Simulation summary

## vacancy-compensated Ca-doped HfO2 (monoclinic, P21/c) with 3.12% Ca on cation sites and 1.56% vacancies on O sites, clamped to the polar phase's (001) plane at +2% biaxial strain, in its own lowest orientation, one quasi-random Hf31CaO63 cell
r²SCAN+rVV10 results
remark: not checked against measurements
shortest edge of the pseudocubic cell: 5.122 Å
middle edge of the pseudocubic cell: 5.127 Å
longest edge of the pseudocubic cell: 5.340 Å

## a-InGaZnO (In:Ga:Zn = 5:1:6), Zn atom (bonded to 4 O at 1.96 to 2.06 Å), defect-free, quenched sample 3
HSE06 on r²SCAN geometries results
remark: such values missed their lab check; a learned potential made the glass
quadrupole coupling C_Q of ⁶⁷Zn: 14.1 MHz

## monoclinic HfO2, B interstitial (B_i), charge 0, spin 1/2, about C1 symmetry, nucleus: O with 1 B at 1.48 Å and 3 Hf at 2.10 to 2.21 Å, 1.48 Å from the atom with the most spin
r²SCAN on HSE06 geometries results
remark: this charge is never the stable one; in a test radical the isotropic part was over 25% off the all-electron value
isotropic ¹⁷O hyperfine coupling a: -19.7 MHz
axial ¹⁷O hyperfine coupling b (A∥ = a + 2b): -6.36 MHz

## H on O's site in a stack of amorphous HfO2 between W(110) electrodes with 6.2 more O per nm², 1.3 Å from the electrode's outer plane at interface 1, at a site bonded to 1 Hf + 2 W, 8.8×10¹³ per cm²
DFT-PBEsol results
remark: one site in one model
number of Bader electrons that the electrode gains from the defect: 0.52
Bader charge of the H atom: -0.49 e

## TiN(111) covered by 2/3 ML O + 1/3 ML OH, both on the N sites that continue the bulk lattice, surface O atom (bonded to 3 Ti; accepting an H bond from N; 0.1 Å below the adsorbate-free surface's top heavy atom) beside reacted HNMe2 (turned into C2H8N (with H from the slab, with no bond to the surface)), coverage 1.08 per nm²
r²SCAN on r²SCAN+rVV10 geometries results
remark: an idealized termination; other products may be lower; the hole is probably overscreened in this small cell
Bader charge of O (with the core hole, counting its charge): -0.82 e

## wurtzite Al0.67Sc0.33N(0001) film sandwiched between Rh-terminated RhAl(001) electrodes under short-circuit conditions, 8 cation planes thick, ordered alloy with zigzag chains of the rarer cation, CsCl-type RhAl strained to fit the film, abrupt single-domain model
TASK on r²SCAN+rVV10 geometries results
remark: the same calculation in r2SCAN+rVV10 missed its lab check; the electrode is strained by up to 5.3%; includes any change in the interface's bonding
change in the electron barrier on polarization switching (pointing away from the electrode minus toward it): 1.02 eV

## Al(N(CH3)2)3 adsorbed on Al/Ir-terminated IrAl(110)
r²SCAN+rVV10//rev-vdW-DF2 results
remark: the same calculation in rev-vdW-DF2 missed its lab check on binding energies
harmonic free energy of adsorption at 10 Pa (200 °C): -1.66 eV
harmonic free energy of adsorption at 10 Pa (300 °C): -1.35 eV
harmonic free energy of adsorption at 10 Pa (400 °C): -1.05 eV

## Si(001)-(2×1)-H surface with SB steps (unrebonded), reaction H* + H* → H2(g) (recombinative desorption) at two neighbouring atoms of a step's edge (Ge-H and Ge-H), 4.73 nm² cell
HSE06-D3(BJ)//r²SCAN+rVV10 with a ωB97M-V cluster correction results
remark: r2SCAN+rVV10 missed its lab check on barriers; a spin crossing wasn't calculated; a state with two lone dangling bonds may have a lower, spin-polarized form; includes a rearrangement after desorption
overall barrier (largest rise from any state to a later one, desorption included): 2.25 eV

## an adlayer of atomic Cl on Ni(111), 0.85 nm² cell
RPBE//rev-vdW-DF2 results
remark: not checked against measurements
mean formation energy per adsorbate (9.4 per nm², against Cl2(g)): -1.27 eV
mean formation energy per adsorbate (10.6 per nm², against Cl2(g)): -1.09 eV
mean formation energy per adsorbate (13.0 per nm², against Cl2(g)): -0.50 eV

## bare Cu(111), reaction iPrOH → C3H7O* + H* (by C-H scission; iPrOH = isopropanol), 0.88 nm² cell
RPBE//r²SCAN+rVV10 results
remark: r2SCAN+rVV10 missed its lab check on barriers; a structure isn't fully relaxed
activation barrier (from the adsorbed state): 1.50 eV
transition-state energy (relative to the separated reactants): 1.73 eV

## wurtzite AlN with Sc on 16.7% of the cation sites, (0001) film at -3% biaxial strain, one quasi-random Al40Sc8N48 cell, uniform polarization reversal through the layered hexagonal structure
DFT (LDA) results
remark: not checked against measurements
switching barrier: 552.5 meV per formula unit
energy of the reversed state relative to the start, with the dopants left in place: 1.4 meV per formula unit

## Ru(0001) surface covered by disordered RuO2 with 3.8 OH/nm² (Ru native-oxide model), reaction HfCl4 → HfCl3* + Cl* at a full inhibitor layer of bis(dimethylamino)dimethylsilane (bound by SiMe2(NMe2)2 + H* → SiC4H12N* + C2H7N; 1.9 per nm²), less one molecule per cell,, 1.57 nm² cell, gas at 10 Pa
transition-state theory on optB88-vdW//r²SCAN+rVV10 results
remark: not checked against measurements; its electronic state is in doubt; one patch of a glass that a learned potential made; with estimated vibrations
log10 of the net rate per site in s⁻¹, ignoring competing reactions (150 °C): 4.2
log10 of the net rate per site in s⁻¹, ignoring competing reactions (250 °C): 4.1
log10 of the net rate per site in s⁻¹, ignoring competing reactions (350 °C): 4.1